Q: What does rev-vdW-DF2 give for an adlayer of NH on the Al-terminated (110) facet of ZrAl3 in the D0₂₃ structure (1.47 nm² cell) (remark: not checked against measurements; the surface itself rearranges; at best metastable in rev-vdW-DF2)?
A: The average formation energy per adsorbed species at 16.3 per square nanometre, relative to NH3 and H2 in the gas phase is -0.60 eV.

Task: estimate the rev-vdW-DF2 result for OH adsorbates on θ-CuAl2(101) with Al/Cu termination (1.41 nm² cell) (remark: not checked against measurements; the surface itself rearranges; lies above a mixture of thinner and denser layers in rev-vdW-DF2).
Answer: average formation energy per adsorbed species at 2.1 per square nanometre, relative to H2O and H2 in the gas phase -1.25 eV, average formation energy per adsorbed species at 4.3 per square nanometre, relative to H2O and H2 in the gas phase -1.27 eV and average formation energy per adsorbed species at 6.4 per square nanometre, relative to H2O and H2 in the gas phase -1.30 eV

Q: What does RPBE//rev-vdW-DF2 give for CH3O adsorbed on Al/Ru-terminated RuAl(110) (1.01 nm² cell) (remark: not checked against measurements; the surface itself rearranges; at best metastable in rev-vdW-DF2; may be far too high, as forms that rebuild the surface were set aside)?
A: The integral formation energy per adsorbate at 12.8 nm⁻² coverage, vs. CH4(g), H2O(g) and H2(g) is 2.52 eV.

Task: estimate the optB88-vdW//rev-vdW-DF2 result for layer of N adatoms on the Al-terminated (10-11) surface of Ni2Al3 (1.21 nm² cell) (remark: not checked against measurements).
Answer: mean formation energy per adsorbate at 0.8 per nm², against N2(g) -2.19 eV, mean formation energy per adsorbate at 2.5 per nm², against N2(g) -2.13 eV, mean formation energy per adsorbate at 4.1 per nm², against N2(g) -2.04 eV and mean formation energy per adsorbate at 12.4 per nm², against N2(g) -1.49 eV

Task: estimate the rev-vdW-DF2 result for C adatom layer on the (100) face of iridium (1.19 nm² cell) (remark: the surface itself rearranges).
Answer: average formation energy per adsorbed species at 10.1 per square nanometre, relative to CH4 and H2 in the gas phase 1.49 eV and average formation energy per adsorbed species at 15.1 per square nanometre, relative to CH4 and H2 in the gas phase 1.91 eV

Task: estimate the rev-vdW-DF2 result for an adlayer of acac on Pt(111) (1.69 nm² cell, acac: acetylacetonate) (remark: not checked against measurements).
Answer: integral formation energy per adsorbate at 0.6 nm⁻² coverage, vs. CH4(g), H2O(g) and H2(g) 4.80 eV, integral formation energy per adsorbate at 1.2 nm⁻² coverage, vs. CH4(g), H2O(g) and H2(g) 4.82 eV, integral formation energy per adsorbate at 1.8 nm⁻² coverage, vs. CH4(g), H2O(g) and H2(g) 4.81 eV, integral formation energy per adsorbate at 2.4 nm⁻² coverage, vs. CH4(g), H2O(g) and H2(g) 4.84 eV, integral formation energy per adsorbate at 3.0 nm⁻² coverage, vs. CH4(g), H2O(g) and H2(g) 4.92 eV and integral formation energy per adsorbate at 3.5 nm⁻² coverage, vs. CH4(g), H2O(g) and H2(g) 5.20 eV

Task: estimate the RPBE//rev-vdW-DF2 result for an adlayer of CH3CH(CH2)CH3 on Al/Cu-terminated η2-CuAl(001) (axes b < c < a) (1.23 nm² cell) (remark: not checked against measurements).
Answer: average formation energy per adsorbed species at 0.8 per square nanometre, relative to CH4 and H2 in the gas phase 2.86 eV, average formation energy per adsorbed species at 1.6 per square nanometre, relative to CH4 and H2 in the gas phase 2.90 eV, average formation energy per adsorbed species at 2.4 per square nanometre, relative to CH4 and H2 in the gas phase 2.96 eV, average formation energy per adsorbed species at 3.2 per square nanometre, relative to CH4 and H2 in the gas phase 3.01 eV, average formation energy per adsorbed species at 4.1 per square nanometre, relative to CH4 and H2 in the gas phase 3.19 eV and average formation energy per adsorbed species at 4.9 per square nanometre, relative to CH4 and H2 in the gas phase 3.64 eV

Task: estimate the rev-vdW-DF2 result for an adlayer of atomic Ni on Ni/Si-terminated NiSi(010) (axes b < a < c) (1.16 nm² cell) (remark: not checked against measurements; the surface itself rearranges; at best metastable in rev-vdW-DF2; may be far too high, as forms that rebuild the surface were set aside).
Answer: average formation energy per adsorbate at a coverage of 23.4 nm⁻², relative to bulk Ni 0.04 eV